First-principles data

PBEsol gives Cr2Ti (space group Fd-3m) (remark: without LO-TO splitting) a highest zone-center phonon frequency of 424 cm-1.

PET-OMAD-S (machine-learned potential) gives Ir2PtTi3 (space group P4/mmm) (+2.4% biaxial strain in the (001) plane) an energy relative to the unstrained cell of 14.08 meV/atom and a mean in-plane stress, positive in tension of 5.880 GPa.